Simulation summary

According to DFT-HSE06, rubidium iodate (Pmn21, No. 31) has a lattice parameter a of 6.463 Å, a unit cell dimension b of 4.562 Å and a lattice parameter c of 6.515 Å.